First-principles data

interstitial O at the coincidence interface of RuAl(110) with O-terminated α-quartz SiO2(0001), minimum-energy interstitial site, 1 solute atom/1.26 nm², supercell matching 10:6 surface cells, rotation θ = 0°, ε(SiO<sub>2</sub>) = 1.1%, -1%; r²SCAN (remark: not checked against measurements; an idealized interface, with no sites tried inside the SiO2; the partner has distorted; may not be fully relaxed; the host has moments that may be an artifact; the interface was relaxed in a higher electronic state); segregation energy from an interstitial site in bulk RuAl (negative if bound): -3.16 eV